Calculated properties

r2SCAN + SOC gives BaCuO₂Br (#63) a spin splitting ΔEVB of 0.00 meV, a linear-in-k valence-band spin-splitting parameter of 0.00 eV Å, a SOC-induced conduction-band spin splitting of 0.00 meV and a coefficient α of the linear-in-k spin splitting in the conduction band of 0.00 eV Å.

r2SCAN + SOC predicts that KAuPSeS2 (C2/m) has a spin splitting ΔEVB of 0.00 meV, a linear-in-k valence-band spin-splitting parameter of 0.00 eV Å, a SOC-induced conduction-band spin splitting of 0.00 meV and a coefficient α of the linear-in-k spin splitting in the conduction band of 0.00 eV Å.

r2SCAN + SOC gives CsKPtS₂ (#44) a spin splitting ΔEVB of 0.00 meV, a linear-in-k valence-band spin-splitting parameter of 0.08 eV Å and a SOC-induced conduction-band spin splitting of 13 meV.

r2SCAN + SOC gives Sr₂Zn₂O₂TeS (#156) a spin splitting ΔEVB of 0.00 meV and a SOC-induced conduction-band spin splitting of 0.00 meV.

r2SCAN + SOC gives CoIn(BO₃)₂ (#148) a spin splitting ΔEVB of 0.00 meV, a linear-in-k valence-band spin-splitting parameter of 0.00 eV Å, a SOC-induced conduction-band spin splitting of 0.00 meV and a coefficient α of the linear-in-k spin splitting in the conduction band of 0.00 eV Å.

r2SCAN + SOC gives gamma-GeSe (P63mc) a spin splitting ΔEVB of 10 meV, a linear-in-k valence-band spin-splitting parameter of 0.12 eV Å and a SOC-induced conduction-band spin splitting of 3 meV.

r2SCAN + SOC gives V₂Te₂O₉ (#43) a spin splitting ΔEVB of 2 meV, a SOC-induced conduction-band spin splitting of 4 meV and a coefficient α of the linear-in-k spin splitting in the conduction band of 0.06 eV Å.

r2SCAN + SOC predicts that Ca₂YPaN₄ (#10) has a spin splitting ΔEVB of 0.00 meV, a linear-in-k valence-band spin-splitting parameter of 0.00 eV Å, a SOC-induced conduction-band spin splitting of 0.00 meV and a coefficient α of the linear-in-k spin splitting in the conduction band of 0.00 eV Å.